{"compound": "triclinic Ag₂CdSnS₂Se₂", "space_group": "P1", "method": "DFT-r2SCAN", "energy relative to the Fmm2 order [meV/atom]": 83.35}
{"compound": "orthorhombic Ir₂Pd₂CoNi₃Si₄", "space_group": "Pmm2", "method": "DFT-HSE06", "remark": "doubtful: it includes the strain energy of another functional's geometry", "energy relative to the Fmm2 order [meV/atom]": 5.538}
{"compound": "orthorhombic Ag₂ZnSnS₂Te₂", "space_group": "Aem2", "method": "DFT (LDA)", "remark": "doubtful: it includes the strain energy of another functional's geometry", "energy relative to the Fmm2 order [meV/atom]": 39.81}
{"compound": "orthorhombic Li₂HgSiS₂Se₂", "space_group": "Ama2", "method": "DFT-r2SCAN", "energy relative to the Fmm2 order [meV/atom]": 14.25}